Simulation summary

W₃Ta₄ in R3̄m, Zr-on-Ta substitution (next to 4 Ta and 4 W), 1 in 16
functional: r2SCAN+SOC
density of states within about 0.4 eV of the Fermi level: 0.853 states/eV per atom

Rh₆ScAs₄ in P6̄m2, neutral Rh vacancy (4-fold site), 33-atom cell
functional: optB88-vdW
density of states within about 0.4 eV of the Fermi level: 0.530 states/eV per atom

TiSn2PtSe8 in P1, neutral Se vacancy (site 7 of 8), 24-atom cell
functional: GAM
density of states within about 0.4 eV of the Fermi level: 0.389 states/eV per atom

AlIr₂HfSr in I4̄m2
functional: HISS
density of states within about 0.4 eV of the Fermi level: 0.410 states/eV per atom